Relaxed structures from a DFT study of a free-standing 1.34 nm diameter [0001] nanowire of Co (P63/mmc); 54 atoms per repeat

They can include metastable forms, forms that only their symmetry keeps from distorting, and reference structures, such as a clean host or a free molecule. Many lattices were held, and may come from another functional.

A wire (54 Co atoms, net moment 90.8 μB), relaxed in PBEsol:
54
Lattice="3.9624 0 0 0 23.4 0 0 -11.7 20.265" pbc="T F F"
Co 0.991 3.402 4.596
Co 0.991 5.85 4.559
Co 0.991 8.298 4.596
Co 2.972 2.279 5.244
Co 2.972 4.638 5.174
Co 2.972 7.062 5.174
Co 2.972 9.421 5.244
Co 0.991 2.162 6.603
Co 0.991 4.623 6.603
Co 0.991 7.076 6.603
Co 0.991 9.538 6.603
Co 2.972 1.023 7.346
Co 2.972 3.407 7.306
Co 2.972 5.85 7.304
Co 2.972 8.293 7.306
Co 2.972 10.677 7.346
Co 0.991 0.949 8.703
Co 0.991 3.4 8.718
Co 0.991 5.85 8.73
Co 0.991 8.3 8.718
Co 0.991 10.751 8.703
Co 2.972 2.18 9.43
Co 2.972 4.635 9.431
Co 2.972 7.065 9.431
Co 2.972 9.52 9.43
Co 2.972 -0.169 9.485
Co 2.972 11.869 9.485
Co 0.991 -0.169 10.78
Co 0.991 2.18 10.835
Co 0.991 4.635 10.834
Co 0.991 7.065 10.834
Co 0.991 9.52 10.835
Co 0.991 11.869 10.78
Co 2.972 3.4 11.547
Co 2.972 5.85 11.535
Co 2.972 8.3 11.547
Co 2.972 0.949 11.562
Co 2.972 10.751 11.562
Co 0.991 1.023 12.919
Co 0.991 10.677 12.919
Co 0.991 3.407 12.959
Co 0.991 5.85 12.961
Co 0.991 8.293 12.959
Co 2.972 2.162 13.662
Co 2.972 4.624 13.662
Co 2.972 7.077 13.662
Co 2.972 9.538 13.662
Co 0.991 2.279 15.021
Co 0.991 9.421 15.021
Co 0.991 4.638 15.091
Co 0.991 7.062 15.091
Co 2.972 3.402 15.669
Co 2.972 5.85 15.706
Co 2.972 8.298 15.669
